ordered Hf0.5Zr0.5O2 (Pc, monoclinic), substitutional F on the O site complexed with substitutional Y on the Hf site (F_O–Y_Hf), polar orthorhombic phase, Hf and Zr in alternate (001) planes, charge +1, spin 1/2, on the O site with 2 Hf and 1 Zr at a mean 2.11 Å, about C1 symmetry, nucleus: O with 2 Zr at 2.05 to 2.35 Å, 1 Hf at 2.14 Å and 1 O at 2.35 Å, 2.35 Å from the atom with the most spin by HSE06 (remark: a lower, rearranged state exists) → oxygen-17 hyperfine interaction tensor eigenvalue closest to zero 10.6 MHz, oxygen-17 hyperfine interaction tensor eigenvalue with the middle absolute value 11.7 MHz, ¹⁷O principal hyperfine coupling constant (largest in magnitude) -142 MHz, A_iso^core(¹⁷O) 44.0 MHz
m-HfO2, substitutional La on the Hf site complexed with a Li interstitial defect (La_Hf–Li_i), charge +2, spin 1, about C1 symmetry, nucleus: O with 2 Hf at 2.05 to 2.10 Å, 1 O at 2.10 Å and 1 La at 2.35 Å, 3.31 Å from the atom with the most spin by HSE06 → oxygen-17 hyperfine interaction tensor eigenvalue closest to zero 10.8 MHz, oxygen-17 hyperfine interaction tensor eigenvalue with the middle absolute value 11.6 MHz, ¹⁷O principal hyperfine coupling constant (largest in magnitude) -108 MHz, A_iso^core(¹⁷O) 34.1 MHz
monoclinic ZrO2 (P21/c), Ca on Zr's site next to Ta on Zr's site, charge 0, spin 1/2, about C1 symmetry, nucleus: O with 2 Zr at 2.01 Å and 1 Ca at 2.31 Å, 2.89 Å from the atom with the most spin by HSE06 (remark: this charge is never the stable one) → oxygen-17 hyperfine interaction tensor eigenvalue closest to zero 0.62 MHz, oxygen-17 hyperfine interaction tensor eigenvalue with the middle absolute value 0.78 MHz, ¹⁷O principal hyperfine coupling constant (largest in magnitude) -10.7 MHz, A_iso^core(¹⁷O) 3.04 MHz
α-Al2O3, substitutional C on the O site complexed with substitutional Mg on the Al site (C_O–Mg_Al), charge -1, spin 1, about C1 symmetry, nucleus: O with 4 Al at 1.85 to 2.00 Å, 2.66 Å from the atom with the most spin by HSE06 → oxygen-17 hyperfine interaction tensor eigenvalue closest to zero -6.35 MHz, oxygen-17 hyperfine interaction tensor eigenvalue with the middle absolute value -6.56 MHz, ¹⁷O principal hyperfine coupling constant (largest in magnitude) -17.3 MHz, A_iso^core(¹⁷O) 2.67 MHz
ZrSiO4 (I41/amd), La on Zr's site next to La on Zr's site, charge +2, spin 2, about C2 symmetry, nucleus: O with 1 Si at 1.65 Å and 1 Zr at 2.12 Å, with the most spin, mean of 2 alike by HSE06 (remark: the defect's images may have set the spin's place) → oxygen-17 hyperfine interaction tensor eigenvalue closest to zero 11.4 MHz, oxygen-17 hyperfine interaction tensor eigenvalue with the middle absolute value 11.7 MHz, ¹⁷O principal hyperfine coupling constant (largest in magnitude) -60.6 MHz, A_iso^core(¹⁷O) 20.4 MHz
A-La2O3, substitutional Co on the La site (Co_La), charge +3, spin 5/2, about Cs symmetry, nucleus: O with 1 Co at 1.80 Å and 3 La at 2.59 to 2.75 Å, 1.8 Å from the atom with the most spin, mean of 2 alike by HSE06 (remark: a lower, rearranged state exists) → oxygen-17 hyperfine interaction tensor eigenvalue closest to zero -9.46 MHz, oxygen-17 hyperfine interaction tensor eigenvalue with the middle absolute value -15.4 MHz, ¹⁷O principal hyperfine coupling constant (largest in magnitude) -17.6 MHz, A_iso^core(¹⁷O) 12.5 MHz
MgO, substitutional N on the O site complexed with substitutional Na on the Mg site (N_O–Na_Mg), charge +3, spin 1/2, about C1 symmetry, nucleus: O with 6 Mg at 1.88 to 2.21 Å, 3.13 Å from the atom with the most spin by HSE06 → oxygen-17 hyperfine interaction tensor eigenvalue closest to zero 0.05 MHz, oxygen-17 hyperfine interaction tensor eigenvalue with the middle absolute value -0.18 MHz, ¹⁷O principal hyperfine coupling constant (largest in magnitude) -3.17 MHz, A_iso^core(¹⁷O) 0.59 MHz
quartz (SiO2) (P3221, trigonal), substitutional Zr on the Si site complexed with a Li interstitial defect (Zr_Si–Li_i), charge 0, spin 1/2, about C2 symmetry, nucleus: O with 1 Si at 1.59 Å and 1 Zr at 1.95 Å, 1.95 Å from the atom with the most spin, mean of 2 alike by HSE06 → oxygen-17 hyperfine interaction tensor eigenvalue closest to zero 2.14 MHz, oxygen-17 hyperfine interaction tensor eigenvalue with the middle absolute value 5.26 MHz, ¹⁷O principal hyperfine coupling constant (largest in magnitude) 7.46 MHz, A_iso^core(¹⁷O) -0.60 MHz
rutile GeO2 (P42/mnm, tetragonal), substitutional Co on the Ge site (Co_Ge), charge 0, spin 1/2, about D2h symmetry, nucleus: O with 3 Ge at 1.87 to 1.94 Å, 4.3 Å from the atom with the most spin, mean of 2 alike by HSE06 → oxygen-17 hyperfine interaction tensor eigenvalue closest to zero -0.11 MHz, oxygen-17 hyperfine interaction tensor eigenvalue with the middle absolute value -0.49 MHz, ¹⁷O principal hyperfine coupling constant (largest in magnitude) 1.98 MHz, A_iso^core(¹⁷O) -0.70 MHz
β-Ga2O3 (C2/m), Ca on Ga's site next to interstitial Ga, charge +1, spin 1/2, on the Ga site with 6 O at a mean 2.00 Å, about C1 symmetry, nucleus: O with 4 Ga at 1.89 to 2.11 Å, 1.89 Å from the atom with the most spin by HSE06 (remark: this charge is never the stable one) → oxygen-17 hyperfine interaction tensor eigenvalue closest to zero -64.0 MHz, oxygen-17 hyperfine interaction tensor eigenvalue with the middle absolute value -64.2 MHz, ¹⁷O principal hyperfine coupling constant (largest in magnitude) -94.1 MHz, A_iso^core(¹⁷O) 7.14 MHz
anatase TiO2 (I41/amd, tetragonal), substitutional F on the O site complexed with substitutional N on the O site (F_O–N_O), charge +1, spin 1/2, about Cs symmetry, nucleus: O with 3 Ti at 1.91 to 2.00 Å, 2.75 Å from the atom with the most spin, mean of 2 alike by HSE06 (remark: this charge is never the stable one) → oxygen-17 hyperfine interaction tensor eigenvalue closest to zero -5.30 MHz, oxygen-17 hyperfine interaction tensor eigenvalue with the middle absolute value -5.38 MHz, ¹⁷O principal hyperfine coupling constant (largest in magnitude) -22.9 MHz, A_iso^core(¹⁷O) 4.86 MHz